[r2SCAN molecular dynamics] rearranged form of bare monoclinic HfO2(001), then modified (O replaced by 2 F: 8.5 per nm²), recoil ejection of HfF5 from the surface, kick along the outward normal to the group HfF5 as a whole with ligands that it shared with its neighbours, which has 1 Hf-O, 1 Hf-F and 5 F-Hf bonds to the surface and whose Hf lies 1.57 Å below the highest atom, 1.06 nm² cell at 0 K (remark: not checked against measurements): estimated outward kinetic energy of the ejected HfF5 after a recoil of 20 eV = 3.72 eV